First-principles data

When the reaction Rh(CH2CHCH2)3(g) + 51/2 H2O2(g) → Rh(s) + 9 CO2(g) + 33 H2O(g) is calculated with ωB97M-V with measured sublimation enthalpies (remark: this method missed its lab check), the ΔHr at 298 K is -85.39 eV.
We ran r²SCAN ΔSCF on r²SCAN+rVV10 geometries on a surface Ir atom (bonded to H and 9 Ir; 1.2 Å below the adsorbate-free surface's top heavy atom) beside reacted CH2 (split into CH (on Ir and O) and H (on Ir)) on O-covered Ir(111) (0.25 ML, fcc sites, 2×2) (adsorbed at a surface density of 0.98 × 10¹⁴ per cm²) (remark: other products may be lower) and found that its Ir 4f7/2 binding energy (referenced to the Fermi level, calibrated to one measured line) is 60.43 eV, its ΔEB(Ir 4f7/2) relative to the substrate line is -0.38 eV, its Ir 4f7/2 XPS shift due to initial-state effects, measured from the substrate's own peak is -0.56 eV and its final-state term of ΔEB(Ir 4f7/2) relative to the substrate peak is 0.18 eV.
When the reaction Hf(MeCp)2Me(OMe) → C14H19HfO* + H* (by C-H scission; Hf(MeCp)2Me(OMe) = methoxo(methyl)bis(methylcyclopentadienyl)hafnium) at a full inhibitor layer of aniline (bound by aniline → C6H6N* + ½ H2; 1.9 per nm²) on clean ruthenium (0001) surface (lateral cell area 1.57 nm², under 10 Pa of gas) is calculated with transition-state theory on r²SCAN+rVV10 (remark: not checked against measurements; with estimated vibrations), the activation energy for reaction out of the adsorbed state from the Arrhenius equation at 250 °C is 0.29 eV, the log10 of the pre-exponential factor for the reaction from the adsorbed state in s⁻¹ at 250 °C is 10.5, the log10 of the first-order rate constant for reaction of the adsorbed species, in s⁻¹, at 250 °C is 7.7, the common logarithm of the rate coefficient for the reverse process (per second) at 250 °C is 4.9 and the decadic logarithm of the reaction probability per incident molecule at 250 °C is -1.4.
We ran PBE0-D3(BJ)//ωB97X-D3(BJ) on dissociative ionization of gaseous IrO₄ into IrO₃ + O⁺ + 2 e⁻ by electron impact (remark: not checked against measurements; the double hybrid and the other functionals disagree) and found that its thermochemical threshold Eth(0 K) is 16.17 eV.
When the gas-phase reaction SiMe3(dmp) → SiMe3 + dmp (dmp: 3-dimethylaminopropyl) is calculated with ωB97M-V//PBE0-D3(BJ) (remark: not checked against measurements), the bond strength as the dissociation enthalpy at T = 298 K is 379.8 kJ/mol, the reaction free energy at 298 K and 1 bar is 322 kJ/mol, the reaction free energy at 500 K and 1 bar is 280 kJ/mol and the reaction free energy at 700 K and 1 bar is 237 kJ/mol.
We ran PBEsol ΔSCF on r²SCAN+rVV10 geometries on a C atom (bonded to H and 2 C; one of 2 alike) of intact adsorbed pyrrole on hydroxyl-covered monoclinic HfO₂(1̄11) with OH densities of 2.3 nm⁻² (terminal) and 2.3 nm⁻² (bridging) (adsorbed at a surface density of 0.76 × 10¹⁴ per cm²) (remark: not checked against measurements) and found that its core-level C 1s binding-energy shift (relative to C bonded to H and 2 C in gaseous pyrrole) is -0.58 eV.
When the gas-phase reaction Ni(CH2CHCH2)Cp → Ni + cyclo[CH(CH2CHCH2)CHCHCHCH] is calculated with r²SCAN-D4//PBE0-D3(BJ) (remark: not checked against measurements; a ground state's spin is unsure), the molar reaction enthalpy at 298 K is 420.4 kJ/mol.
We ran HSE06 on r²SCAN geometries on an O atom (bonded to 1 Ga and 2 Zn; 3.45 Å from the defect) at an O vacancy holding two H (charge +2; as one H on metal and a hydroxyl; the missing O was bonded to 1 In, 1 Ga and 1 Zn; nearest metals In at 2.0 Å, Ga at 2.0 Å, Zn at 2.5 Å, Zn at 2.9 Å and Ga at 2.9 Å) in a-InGaZnO₄ obtained at a quenching rate of 3 K ps⁻¹ (remark: such values missed their lab check; a learned potential made the glass) and found that its electric quadrupole coupling constant C_Q of the O-17 nucleus is 4.00 MHz.
When an isolated TiO₂(112) slab of 6 cation layers cleaved from bulk anatase (I41/amd) (1 × (O → NH) per face per cell, cell area 29 Å²) is calculated with HSE06 on r²SCAN+rVV10 geometries (remark: not checked against measurements; sensitive to the arrangement of H), the magnitude of the vacuum-level step across the film is 0.01 eV and the change in ionization potential relative to the bare film (from the bulk VBM, averaged over both surfaces) is -1.00 eV.
We ran B2GP-PLYP-D3(BJ)//ωB97X-D3(BJ) on the reaction TaCl₅(NH₃)(g) → TaCl₅(g) + NH₃(g) (remark: not checked against measurements) and found that its bond dissociation energy (BDE) at 0 K is 1.23 eV.
We ran PBEsol on rescaled r²SCAN geometries on an added oxygen atom in amorphous Ta₃₆Si₁₄N₅₀ (averaged over supercells, no ZPE correction) (remark: not checked against measurements; one hop may have a higher saddle; the chain of hops may not join up in DFT; the glass itself settled at a site, which makes this unsure; a cell of the glass isn't fully settled; leaves out a cell with no converged saddle; for H in metallic glasses such barriers are mostly above the measured ones; a learned potential made the glass) and found that its activation energy for diffusion is 2.59 eV.
When the reaction BCl* → B* + Cl* on Mo(110) is calculated with harmonic transition-state theory on optB88-vdW//rev-vdW-DF2 (remark: the same calculation in rev-vdW-DF2 missed its lab check on barriers), the log10 of the forward rate constant in s⁻¹ at 200 °C is 7.6, the log10 of the forward rate constant in s⁻¹ at 300 °C is 8.3, the log10 of the forward rate constant in s⁻¹ at 400 °C is 8.9 and the log10(k_rev/s⁻¹) at 300 °C, per site at unit coverages is 3.3.
When atomic Cl adsorbed on bare α-quartz SiO2(0001), closed by siloxane bridges (adsorbate surface density 0.70 × 10¹⁸ m⁻²) is calculated with RPBE-D3//r²SCAN+rVV10 (remark: not checked against measurements), the E_ads (negative for stable adsorption) is -0.21 eV and the ΔE_ads relative to ½ Cl₂(g) is 1.09 eV.
We ran HSE on a Si dangling bond (backed by three C) near the interface of Al2O3 on 4H-SiC(0001) (0.8 Å into the 4H-SiC from interface 1, the Si face, (0001), of 4H-SiC against Al2O3, total charge 0, reaction: Si• + H2O → Si-OH + H) (remark: one path at one site in one model; an end point may not be fully relaxed; the path dips below its end; not checked against measurements) and found that its energy change of the reaction (products minus reactants) is -0.38 eV.
We ran r²SCAN+rVV10 on a single Ru adatom on monolayer 1T-PtSe2 (unreacted with the surface) (remark: this method missed its lab check) and found that its Eb = E_slab + E_atom − E_slab+atom is 3.03 eV.
We ran one-shot HSE06 on r²SCAN+rVV10 orbitals and geometries on a free-standing (111) film of 5 cation layers cut from polar orthorhombic (Pca21) Hf0.5Zr0.5O2 (polar axis c, Hf and Zr in alternate planes, with 1 × (F⁻ added on the positive face and H⁺ added on the negative face) per 45 Å² cell) (remark: not checked against measurements; sensitive to the arrangement of H; the k-mesh can miss a band edge) and found that its electron affinity from the bulk CBM at the positive polar surface is 2.59 eV and its Eea relative to the bulk conduction-band edge (negatively polarised face) is 1.40 eV.